Compound & Symmetry & System & Method & Remark & CBM depth below vacuum [eV] \\
\hline
CsSrBiBr6(11-20) surface & #149 & 15.3 Å thin film & DFT-PBEsol & - & 3.70 \\
Al5PSb4 & R3m & (11-20) surface, 4.3 Å film & N12 & - & 3.40 \\
WMoSeTe3 & - & neutral antisite Mo on the W sublattice (MoW) in a sheet, 36-site supercell & DFT-PBEsol & doubtful & 3.88 \\
SrSbO2Cl(0 1 0) surface & #11 & 8.3 Å thin film & DFT-r2SCAN & - & 2.08 \\
Cu2InGaSe2Te2(1 0 0) surface & #5 & 8.8 Å thin film & DFT-r2SCAN & - & 3.85 \\
Na3LiWO5 & P-1 & (010) surface, 11.4 Å film & N12-SX & - & 1.15 \\
K2NaGaAs2 & - & (010) surface slab, around 7 angstroms thick, outermost potassium swapped out for cesium & HISS & - & 0.76 \\
In2AlN2As(1 0 0) surface & #44 & 3.7 Å thin film & r2SCAN+SOC & - & 3.40 \\